Simulation summary

When Ca3TeS2 [P-3m1] is calculated with r²SCAN and r²SCAN+rVV10, the highest polar longitudinal optical phonon frequency is 321 cm-1.

We ran r²SCAN and r²SCAN+rVV10 on Bi3O2Se3 [I4/mmm] (remark: has imaginary modes) and found that its highest polar longitudinal optical phonon frequency is 480 cm-1.

We ran r²SCAN+U and HSE06 on NiCa2SbO6 [P-1] and found that its highest polar longitudinal optical phonon frequency is 742 cm-1.

We ran r2SCAN meta-GGA on Li2B2Se5 [C2/c] and found that its highest polar longitudinal optical phonon frequency is 642 cm-1.

We ran r2SCAN meta-GGA on Ac2O3 [P-3m1] and found that its highest polar longitudinal optical phonon frequency is 520 cm-1.

When Mo2BiAgO8 [I-4] is calculated with r2SCAN meta-GGA, the highest polar longitudinal optical phonon frequency is 878 cm-1.

We ran r²SCAN+U on NiNa2O2 [Cmc21] and found that its highest polar longitudinal optical phonon frequency is 678 cm-1.

When Cu3PS4 [I-42m] is calculated with r2SCAN meta-GGA, the highest polar longitudinal optical phonon frequency is 489 cm-1.